According to dielectric-dependent PBE0, amorphous Nd0.7Al0.3O1.5 in contact with 4H-SiC (remark: a learned potential made the glass; 4f levels left out) has a theoretical dielectric film band gap (Eg) of 5.72 eV. According to dielectric-dependent PBE0, amorphous Mg0.6Nb0.4O1.16N0.29 in contact with GaN (remark: a learned potential made the glass) has a theoretical dielectric film band gap (Eg) of 4.53 eV. At the dielectric-dependent PBE0 level, amorphous Si0.6Sc0.4O1.8 on GaN (remark: a learned potential made the glass) shows a theoretical dielectric film band gap (Eg) of 7.85 eV. According to dielectric-dependent PBE0, amorphous Ti0.8Hf0.2O2 on 4H-SiC (remark: a learned potential made the glass) has a theoretical dielectric film band gap (Eg) of 4.81 eV. At the dielectric-dependent PBE0 level, amorphous BeSiO3 in contact with GaN (remark: a learned potential made the glass) shows a theoretical dielectric film band gap (Eg) of 8.98 eV. According to dielectric-dependent PBE0, amorphous Ti0.8Mg0.2O1.8 in contact with GaN (remark: a learned potential made the glass) has a theoretical dielectric film band gap (Eg) of 4.95 eV. According to dielectric-dependent PBE0, amorphous CaO in contact with GaN (remark: a learned potential made the glass) has a theoretical dielectric film band gap (Eg) of 4.77 eV. At the dielectric-dependent PBE0 level, amorphous Si0.7Al0.3O1.85 in contact with GaN (remark: a learned potential made the glass) shows a theoretical dielectric film band gap (Eg) of 8.94 eV. According to dielectric-dependent PBE0, amorphous Nd2O3 in contact with GaN (remark: a learned potential made the glass; 4f levels left out) has a theoretical dielectric film band gap (Eg) of 4.95 eV. According to dielectric-dependent PBE0, amorphous Zr0.6La0.4O1.8 on 4H-SiC (remark: a learned potential made the glass) has a theoretical dielectric film band gap (Eg) of 5.53 eV. According to dielectric-dependent PBE0, amorphous Sc2Sn2O7 in contact with 4H-SiC (remark: a learned potential made the glass) has a theoretical dielectric film band gap (Eg) of 4.22 eV. At the dielectric-dependent PBE0 level, amorphous Zr0.8Ca0.2O1.8 on GaN (remark: a learned potential made the glass) shows a theoretical dielectric film band gap (Eg) of 5.82 eV. According to dielectric-dependent PBE0, amorphous Nb0.8Er0.2O2.3 in contact with GaN (remark: a learned potential made the glass; 4f levels left out) has a theoretical dielectric film band gap (Eg) of 5.40 eV. According to dielectric-dependent PBE0, amorphous Hf0.9Al0.1O1.95 on 4H-SiC (remark: a learned potential made the glass) has a theoretical dielectric film band gap (Eg) of 6.07 eV. At the dielectric-dependent PBE0 level, amorphous Sc0.6Ti0.4O1.7 in contact with 4H-SiC (remark: a learned potential made the glass) shows a theoretical dielectric film band gap (Eg) of 5.23 eV.